Computed values

The reaction Si2H6(g) + H* → SiH3* + SiH4(g) (exchange with a surface group; the molecule's Si atom gives one of its own H atoms to the leaving group, and takes the surface's) at a surface Si atom at a step's edge on H-covered Si(001)-2×1 with unrebonded SB steps (A = 4.73 nm² per surface cell) was studied in RPBE//r2SCAN+rVV10 (remark: not checked against measurements), where its barrier height referenced to the adsorbed state equals 1.77 eV, its transition-state energy relative to the separated reactants equals 1.97 eV, its ΔE‡_rev (adsorbed products) equals 1.63 eV and its overall reaction barrier, maximum energy rise from any state to a subsequent state, including product desorption equals 1.97 eV. Aluminum at the gallium position next to nitrogen at the oxygen position in InGaZnO4 (space group P2/m) (Ga and Zn arranged in rows, defect charge +2, total spin 1/2, O position surrounded by 2 Ga and 2 Zn at an average distance of 1.99 Å, approximate point group Cs) was studied in hybrid DFT (HSE06), where its sum of Al atomic spin populations equals 0.00 electrons, its sum of Ga atomic spin populations equals 0.00 electrons, its sum of In atomic spin populations equals 0.00 electrons, its sum of N atomic spin populations equals 0.52 electrons, its sum of O atomic spin populations equals 0.41 electrons and its sum of Zn atomic spin populations equals 0.07 electrons. pseudomorphic Co on Cu(110) was studied in r2SCAN+rVV10 (remark: this method missed its lab check on wetting; the reference is hcp Co, though this method puts fcc lower), where its energy per atom to add ML 1, referenced to strain-free bulk metal (negative if wetting) equals 0.68 eV, its incremental formation energy per atom of layer 2 vs. unstrained bulk metal equals 0.01 eV, its incremental formation energy per atom of layer 3 vs. unstrained bulk metal equals 0.01 eV and its γ(1 ML/substrate) − γ(bare substrate), with μ_metal = E_bulk equals 1.22 J/m². Within rev-vdW-DF2//r2SCAN+rVV10, TiCl4 on a suspended single layer of WSe2 (molecular adsorption, coverage 0.66 nm⁻²) (remark: not checked against measurements) is found to have an adsorption energy, negative when adsorption is favourable of -0.39 eV. HfCl4 adsorbed on clean C54-TiSi2(001) (1.57 nm² slab cell, gas phase at 10 Pa) was studied in transition-state theory on r2SCAN+rVV10 (remark: not checked against measurements; the slab has a lower form), where its lg θeq for molecular adsorption at 250 °C, with no reactions considered equals 0.0. Within rev-vdW-DF2, B in place of one Ti atom 2.2 Å below the TiN(100) surface (B moves off-site on relaxation) (remark: this method missed its lab check on pure metals; run without spin, though it may be magnetic) is found to have a formation energy of substitutional B at the Ti site relative to BH3(g) − 3/2 H2(g) and Ti(s) of 3.23 eV. the aqueous cleavage of the Si-O bond of Si(OSiH3)2(OH)-OSiH3 (a cluster model of SiO2) by HF2⁻ (3 further explicit waters, etchant at 1 mol/L, associative path) was studied in PBE0-D3(BJ)/SMD//B3LYP-D4 (remark: this method missed its lab check), where its G(product complex) − G(separated reactants) at 25 °C equals 25.8 kJ/mol. Within ωB97M-V//ωB97X-D3(BJ), the appearance of Ge⁺ from gas-phase GeS under electron impact (co-products: S + 2 e⁻) (remark: not checked against measurements) is found to have a thermochemical threshold at 0 K of 13.23 eV. Al on Rh's site at the antiphase boundary on (110) in RhAl (space group Pm-3m) (with a shift of 1/2[1-11], after sliding sideways from the ideal structure) was studied in RPBE on r2SCAN geometries (remark: not checked against measurements), where its ΔE_seg (site adjacent to the fault plane, nearest position, negative = segregation favored) equals -1.263 eV. Within ωB97X-D3(BJ), the exchange reaction SiBr4(g) + BH3(g) → SiHBr3(g) + BH2Br(g) is found to have an entropy of activation at 298 K and 1 bar (singlet pathway, from separated reactants) of -140.7 J/(mol K) and a zero-point vibrational energy contribution to the enthalpy of activation from separated reactants along the singlet path of 14.1 kJ/mol. HBr adsorbed on bare RuAl(110) (coverage 1.00 per nm², intact) was studied in r2SCAN+rVV10 (remark: this method missed its lab check; at best metastable, as a reacted form is lower in r2SCAN+rVV10), where its adsorption energy, negative when adsorption is favourable equals -0.61 eV. Within rev-vdW-DF2//r2SCAN+rVV10, HfCl4 adsorbed on the hydroxylated bixbyite In2O3 (111) surface (3.4 bridging OH nm⁻²) (coverage 0.56 per nm², reacted: split into HfCl3 (on In and O) and Cl (on In), 1 Hf-Cl bond opened) (remark: not checked against measurements; other products may be lower) is found to have a reactive adsorption energy from the gas (negative if exothermic) of -2.89 eV.